First-principles data

monoclinic HfO2, substitutional Pd impurity at the Hf site (Pd_Hf), under the most favourable growth conditions for the dopant, Δμ_Pd = -0.08 eV and Δμ_Hf = -9.21 eV relative to the elemental phases by r2SCAN with HSE06 band edges (remark: an unsure finite-size correction; not checked against measurements) -> charge-state -4 formation energy (EF at the VB maximum) 16.34 eV
rutile SnO2 (No. 136), substitutional As impurity at the O site (As_O), under the most favourable growth conditions for the dopant, Δμ_As = -0.01 eV and Δμ_O = -2.73 eV relative to the elemental phases by r2SCAN with HSE06 band edges (remark: not checked against measurements) -> charge-state -1 formation energy (EF at the VB maximum) 7.76 eV
zinc-blende SiC, substitutional Cu impurity at the Si site (Cu_Si), under the most favourable growth conditions for the dopant, Δμ_Cu = 0 eV and Δμ_Si = -0.59 eV relative to the elemental phases by r2SCAN with HSE06 band edges (remark: an unsure finite-size correction; not checked against measurements) -> charge-state -3 formation energy (EF at the VB maximum) 11.32 eV
zeta-Nb2O5, substitutional Mg impurity at the Nb site (Mg_Nb), under the most favourable growth conditions for the dopant, Δμ_Mg = -5.62 eV and Δμ_Nb = -7.36 eV relative to the elemental phases by r2SCAN with HSE06 band edges (remark: not checked against measurements) -> charge-state -1 formation energy (EF at the VB maximum) 6.67 eV, charge-state -3 formation energy (EF at the VB maximum) 9.26 eV, E_form (EF at midgap) 3.17 eV
monoclinic HfZrO4 (No. 4), substitutional Na impurity at the Hf site (Na_Hf), ordered alloy, under the most favorable growth conditions for the defect, Δμ_Na = -2.29 eV and Δμ_Hf = -9.21 eV relative to the elemental phases by r2SCAN with HSE06 band edges (remark: not checked against measurements) -> charge-state +2 formation energy (EF at the VB maximum) 3.11 eV, charge-state 0 formation energy (EF at the VB maximum) 4.91 eV, charge-state -1 formation energy (EF at the VB maximum) 5.91 eV, charge-state -2 formation energy (EF at the VB maximum) 7.43 eV, charge-state -3 formation energy (EF at the VB maximum) 8.70 eV, E_form (EF at midgap) 0.14 eV
cubic In3AlAs4 (No. 215), substitutional Ge impurity at the As site (Ge_As), ordered alloy, under the most favorable growth conditions for the defect, Δμ_Ge = 0 eV and Δμ_As = -0.72 eV relative to the elemental phases by r2SCAN+rVV10 with HSE06 band edges (remark: not checked against measurements) -> charge-state -1 formation energy (EF at the VB maximum) 1.31 eV, E_form (EF at midgap) 0.79 eV
α-GeTe (R3m), interstitial Pt, in the growth that favours it most, with chemical potentials relative to the elements of -1.45 eV for Pt by r2SCAN+rVV10 with HSE06 band edges (remark: a lower state may be missing; not checked against measurements) -> charge-state +2 formation energy (EF at the VB maximum) 2.79 eV, charge-state 0 formation energy (EF at the VB maximum) 2.15 eV, E_form (EF at midgap) 2.15 eV
zinc-blende GeSi, substitutional Ba impurity at the Si site (Ba_Si), under the most favourable growth conditions for the dopant, Δμ_Ba = -1.87 eV and Δμ_Si = 0 eV relative to the elemental phases by r2SCAN with HSE06 band edges (remark: not converged with the cell's size; not checked against measurements) -> charge-state 0 formation energy (EF at the VB maximum) 4.63 eV, charge-state -1 formation energy (EF at the VB maximum) 5.38 eV, charge-state -2 formation energy (EF at the VB maximum) 6.39 eV, E_form (EF at midgap) 4.63 eV
alpha-GaN, interstitial Mg (Mg_i), dopant-favourable growth limit, μ_Mg − μ_Mg(elemental) = -0.67 eV by r2SCAN with HSE06 band edges + a hydrogenic model with r2SCAN's band mass (remark: a lower state may be missing; not checked against measurements) -> charge-state +1 formation energy (EF at the VB maximum) 2.82 eV, charge-state 0 formation energy (EF at the VB maximum) 6.01 eV
Y3Al5O12 garnet, substitutional Mo impurity at the Y site (Mo_Y), under the most favourable growth conditions for the dopant, Δμ_Mo = -0.06 eV and Δμ_Y = -5.37 eV relative to the elemental phases by r2SCAN with HSE06 band edges (remark: an unsure finite-size correction; not checked against measurements) -> charge-state +3 formation energy (EF at the VB maximum) -5.18 eV
monoclinic YAl3N4 (No. 8), substitutional Ni impurity at the Al site (Ni_Al), ordered alloy structure, 2a position with 4 bonds to N averaging 1.96 Å in the host, growth conditions minimizing the defect formation energy, μ − μ(element) = 0 eV for Ni and -2.23 eV for Al by r2SCAN with HSE06 band edges (remark: the host itself is unstable; the chemical potentials are unsure; not checked against measurements) -> charge-state +3 formation energy (EF at the VB maximum) 0.11 eV, charge-state +1 formation energy (EF at the VB maximum) 1.62 eV, charge-state 0 formation energy (EF at the VB maximum) 2.33 eV, charge-state -1 formation energy (EF at the VB maximum) 3.85 eV, charge-state -2 formation energy (EF at the VB maximum) 6.64 eV, E_form (EF at midgap) 1.99 eV
zinc-blende AlAs, substitutional Sc impurity at the Al site (Sc_Al), under the most favourable growth conditions for the dopant, Δμ_Sc = -3.19 eV and Δμ_Al = -1.25 eV relative to the elemental phases by r2SCAN with HSE06 band edges (remark: the defect may not keep this charge in a larger cell; not checked against measurements) -> charge-state -1 formation energy (EF at the VB maximum) 4.06 eV